zinc indium gallium oxide ZnInGaO4 in #160, point defect Ge_Ga by r²SCAN → Bader charge of the Ge atom (defect charge +1) 2.49 e